Calculated properties

Calculations on Cu2HgSiTeS3 (space group Cm) with r2SCAN yield a magnetic moment per atom of 0.0 μB per atom.

With HSE06, we obtain for CaGe5(P2Se6)3 (space group P1) a calculated band gap of 2.3 eV.

Calculations on ScPtIn (space group P-62m) with r2SCAN yield a B_0 of 122 GPa.

With r2SCAN, we obtain for Ba7PbMn6O20 (space group Cm) an E_f of -2.5 eV per atom.

Calculations on ordered Mg0.25Cd0.25Zn0.5Te (space group R3m) with r2SCAN+rVV10 yield an E_f of -0.6 eV per atom.

With r2SCAN+rVV10, we obtain for Ga3N2O2F11 (space group P-1) a calculated band gap of 3.5 eV.

Calculations on VMnRuRh (space group F-43m) with r2SCAN yield a volume of 14 Å³ per atom.

With Boltzmann equation in PET-MAD, on a structure that the potential relaxed and DFT didn't, we obtain for MgCdZnAs2 (space group I41/acd) (temperature: 300) a relative coherence contribution to the lattice thermal conductivity at 300 K (BTE, machine-learned potential) of 48.28 %, a relative contribution of four-phonon processes to the scattering of heat-carrying modes at 300 K, from the Boltzmann transport equation with a machine-learned potential of 11.7 %, a phonon MFP at 50% of cumulative κ_L at 300 K from the Boltzmann transport equation with an MLIP of 26.2 nm, a κ_L along a at 300 K (MLIP, BTE) of 0.64 W/mK, a MLIP-BTE κ_l ∥ b at 300 K of 0.64 W/mK and a κ_ph ∥ c (300 K, BTE, ML potential) of 0.57 W/mK.

With r2SCAN, we obtain for ordered AlTiTa0.5Nb0.5O6 (space group Pma2) a volume of 10 Å³ per atom.

Calculations on CaAgI3 (space group C2/m) with r2SCAN yield a volume of 41 Å³ per atom.

With Boltzmann equation in r2SCAN, we obtain for rhombohedral Al4C3 a fraction of the phonon thermal conductivity carried by interband tunneling at 300 K (r2SCAN BTE) of 1.19 %, a κ_L,max/κ_L,min at 300 K (r2SCAN, BTE) of 1.01, a lowest principal lattice thermal conductivity at 300 K from the phonon Boltzmann equation with r2SCAN force constants of 28.27 W/mK, a mean fractional phonon linewidth at T = 300 K from r²SCAN Boltzmann transport calculations of 1.21 % and a r2SCAN direction-averaged lattice thermal conductivity κ_L at 300 K of 28.46 W/mK.

With PBEsol, we obtain for a (110)-oriented Cu3Sn2Si3P6 surface (space group I-43m) an E_vac − E_F of 4.8 eV.